First-principles data

MACE-MPA-0 (machine-learned potential) gives MgCd3Se2Te2 (Cmmm) a ΔH$_f$ of -0.5 eV per atom.
MACE-MPA-0 (machine-learned potential) predicts that Al5N4P (I-4m2) has an elastic constant C$_{44}$ of 111.2 GPa, a polycrystalline Poisson's ratio ν (Hill average) of 0.288, an empirically predicted hardness H$_V$ of 12.21 GPa, a longitudinal acoustic velocity (polycrystalline average) of 9.525 km s⁻¹, a polycrystalline shear wave velocity of 5.201 km s⁻¹ and a Θ$_D$ (elastic) of 747.6 K.
vdW-DF gives NiAg$_2$CuO$_4$ (#10) (remark: doubtful: the run may have ended in a false, metastable or unconverged electronic or spin state) a density of states within about 0.2 eV of the Fermi energy of 0.756 states/eV per atom, an electron spin polarization in an energy window around E$_F$ of 19.17 % and a highest spin moment of any atom of 0.374 Bohr magnetons.
MGGAC predicts that C$_{18}$H$_{14}$O$_2$S$_2$ (#2) (under 4 GPa) has an electron band mass of 0.81 m0.
r²SCAN-L gives Ti3Pt2NiGe3 (P3m1) an electron band mass of 2.07 m0.
HSE06 gives Mn6GaGe (P4/mmm) (remark: doubtful) a volume per atom of 16 Å3/atom.
r²SCAN predicts that Sr$_2$Au$_3$ZnGa$_4$ (#115) has a volume per atom of 21 Å3/atom.
mBEEF gives Co$_3$CuAl$_4$ (#10) a ΔH$_f$ of -0.5 eV per atom.
mBEEF gives TiCo$_2$CuAlGa (#25) (ordered, space group Pmm2, 0% unlike pairs) (remark: doubtful: it includes the strain energy of another functional's geometry) a ΔH$_f$ of -0.4 eV per atom.
sX-LDA gives Hf$_4$ZrSSe$_9$ (#156) a computed lowest direct bandgap of 1.467 eV.
r²SCAN predicts that BaSrTi$_2$O$_6$ (#8) has a ΔH$_f$ of -3.5 eV per atom.
TM predicts that Pd$_5$PbAs (#123) has a density of states within about 0.2 eV of the Fermi energy of 0.460 states/eV per atom.